Computed values

* cubic lithium sulphide, neutral Li monovacancy (VLi), supercell size: 48 atoms, chemical potential limit: S-rich: DFT (r2SCAN) E_f 1.40 eV